First-principles data

Ni4Pt2Si3 (Amm2, #38), +1% axial strain in the [010] direction by MACE-MPA-0 (machine-learned potential) -> E_strained − E_unstrained 0.467 meV atom⁻¹, longitudinal stress in uniaxial tension (+) or compression (−) 1.180 GPa
27R-silicon carbide (R3m, #160), biaxial ε_∥ = +2.4%, (0001) plane by GGA-PBEsol -> hole effective mass (harmonic mean over directions) 0.508 m0, E_strained − E_unstrained 20.94 meV atom⁻¹, direction-averaged in-plane stress σ_ip (positive for tension) 12.96 GPa; vs experimental value: unstrained SiC (4H, P63mc): hole mass 1 m_e (300 K)
Ba2LaNbO6 (C2/m, #12), biaxial ε_∥ = -1.5%, (010) plane by PET-OMat-S (machine-learned potential) -> E_strained − E_unstrained 5.145 meV atom⁻¹, direction-averaged in-plane stress σ_ip (positive for tension) -3.394 GPa
niobium disilicide (NbSi2) (I4/mmm, #139), same cell size and shape as WSi2 by PET-MAD-S 1.6 (machine-learned potential) -> frequency of the lowest Γ-point optical mode (negative values denote imaginary frequencies) 325.1 cm^-1
wurtzite aluminum phosphide (P63mc, #186) by GFN1-xTB (tight binding) -> volume 21.5 Å^3/atom
WMoS2Se2 (Pm), +2% biaxial strain in the (001) plane by PBE+D3(BJ) -> volume 19.2 Å^3/atom
CdCl6Cs2Hg (Fm-3m, #225) by PBE+SOC -> volume 30.7 Å^3/atom
Ca3In2Sb4 (Pnnm, #58) by SevenNet-0 (machine-learned potential) -> volume 31.3 Å^3/atom